At the HSE06 on r2SCAN geometries level, an In atom (with a share of the trapped electrons; neighbours O at 2.10, 2.13 and 2.16 Å; nearest metal Ga at 2.65 Å; 1.34 Å from the defect) at an O vacancy (charge 0; the missing O was bonded to 1 In and 2 Ga; nearest metals In at 1.3 Å, Ga at 1.8 Å, Ga at 2.4 Å, In at 3.3 Å and Zn at 3.5 Å) in a-InGaZnO (In:Ga:Zn = 2:3:1) (remark: such values missed their lab check, which had only other elements; a learned potential made the glass; the sign means little, as η is near 1) shows a quadrupole coupling constant C_Q of ¹¹⁵In of -302 MHz and an asymmetry parameter of the nuclear quadrupole interaction of 0.94.

According to LAK on r2SCAN geometries, an In atom (bonded to 5 O and 1 H; to 6 O without the defect; 1.92 Å from the defect) at an O vacancy holding one H (charge -1; as H on metal; the missing O was bonded to 2 In and 1 Ga; nearest metals In at 1.9 Å, In at 2.0 Å, Ga at 2.8 Å, In at 3.4 Å and In at 3.4 Å) in amorphous In-Ga oxide (In:Ga = 2:1) (remark: such values missed their lab check, which had only other elements; a learned potential made the glass; it may ionize in a larger cell; metals trap two of the electrons, and in HSE06 such forms are almost never as stable as charge +1; includes a lasting rearrangement of the glass) has a quadrupole coupling constant C_Q of ¹¹⁵In of -174 MHz.

At the LAK on r2SCAN geometries level, an In atom (with a share of the trapped electrons; neighbours O at 2.12, 2.18, 2.19, 2.22 and 2.29 Å; nearest metal In at 3.07 Å; 2.4 Å from the defect) at an O vacancy (charge 0; the missing O was bonded to 4 In; nearest metals In at 1.7 Å, In at 2.2 Å, In at 2.4 Å, In at 2.8 Å and In at 3.3 Å) in amorphous ternary oxide containing indium and gallium in a mole ratio of 3 to 1 (remark: such values missed their lab check, which had only other elements; a learned potential made the glass; it may ionize in a larger cell) shows a quadrupole coupling constant C_Q of ¹¹⁵In of 97 MHz and an asymmetry parameter of the nuclear quadrupole interaction of 0.40.

According to r2SCAN, an In atom (bonded to 6 O; 3.61 Å from the defect) at an O vacancy (charge +2; the missing O was bonded to 3 In; nearest metals In at 2.3 Å, In at 2.7 Å, In at 2.8 Å, Zn at 2.9 Å and Zn at 3.0 Å) in amorphous In-Zn oxide (In:Zn = 2:1) (remark: such values missed their lab check, which had only other elements; a learned potential made the glass; includes a lasting rearrangement of the glass) has a quadrupole coupling constant C_Q of ¹¹⁵In of 295 MHz and an asymmetry parameter of the nuclear quadrupole interaction of 0.65.

At the HSE06 on r2SCAN geometries level, an In atom (neighbours O at 2.05, 2.06, 2.19 and 2.48 Å; H at 1.82 Å; nearest metal In at 3.14 Å; 1.82 Å from the defect) at an O vacancy holding two H (charge +2; as one H on metal and a hydroxyl; the missing O was bonded to 4 In; nearest metals In at 2.0 Å, In at 2.3 Å, In at 2.4 Å, In at 2.9 Å and In at 4.0 Å) in glassy In$_2$O$_3$ (remark: such values missed their lab check, which had only other elements; a learned potential made the glass) shows a quadrupole coupling constant C_Q of ¹¹⁵In of -299 MHz and an asymmetry parameter of the nuclear quadrupole interaction of 0.47.

At the r2SCAN level, an In atom (bonded to 5 O; to 6 O without the defect; 3.39 Å from the defect) at interstitial H (charge +1; as a hydroxyl; nearest metals In at 2.6 Å, Zn at 2.7 Å, In at 2.8 Å, In at 2.8 Å and Ga at 2.9 Å) in amorphous In-Ga-Zn oxide (In:Ga:Zn = 5:1:6) (remark: such values missed their lab check, which had only other elements; a learned potential made the glass) shows a quadrupole coupling constant C_Q of ¹¹⁵In of 213 MHz and an asymmetry parameter of the nuclear quadrupole interaction of 0.66.

According to r2SCAN, an In atom (bonded to 5 O; 3.67 Å from the defect) at interstitial H (charge +1; as a hydroxyl; nearest metals Ga at 2.5 Å, In at 2.7 Å, Zn at 2.7 Å, Zn at 2.7 Å and Zn at 2.9 Å) in a-InGaZnO (In:Ga:Zn = 1:1:2) (remark: such values missed their lab check, which had only other elements; a learned potential made the glass) has a quadrupole coupling constant C_Q of ¹¹⁵In of -134 MHz and an asymmetry parameter of the nuclear quadrupole interaction of 0.84.

At the LAK on r2SCAN geometries level, an In atom (bonded to 6 O; to 5 O without the defect; 2.92 Å from the defect) at interstitial H (charge -1; as a hydroxyl; nearest metals In at 2.6 Å, In at 2.6 Å, In at 2.7 Å, Zn at 2.9 Å and In at 2.9 Å) in amorphous ternary oxide containing indium and zinc in a mole ratio of 5 to 1 (remark: such values missed their lab check, which had only other elements; a learned potential made the glass; it may ionize in a larger cell; metals trap two of the electrons, and in HSE06 such forms are almost never as stable as charge +1; includes a lasting rearrangement of the glass) shows a quadrupole coupling constant C_Q of ¹¹⁵In of -296 MHz.